Calculated properties

* Nb1 Sn1 Ti2 (Cmcm, #63), (001) surface: DFT-r2SCAN work function φ 4.33 eV
* Co7PdSi16 (Fm-3m), (111) surface, no spin: DFT-r2SCAN surface energy σ 1.54 J/m2